Computed values

| Crystal | Space group | Case | Functional | Minimum I–I separation [Å] |
|---|---|---|---|---|
| In4Al4S7I | P1, triclinic | middle impurity pair | DFT (PBEsol) | 4.253 |